C$_{17}$H$_{12}$F$_4$O (P$\bar{1}$, no. 2) | r²SCAN+rVV10 | density of states effective mass for electrons 9.2 m₀ | effective density of states in the conduction band at 300 K 7.1e+20 cm⁻³ | energy difference between the first and second conduction bands 0.03 eV | hole effective mass 2.3 m₀ | density of states effective mass of holes 3.9 m₀ | effective density of states for holes at T = 300 K 1.9e+20 cm⁻³
Pd$_5$IrSc$_6$ (Cmmm, no. 65) | DFT (r2SCAN) | g(E$_F$) 0.58 per eV per atom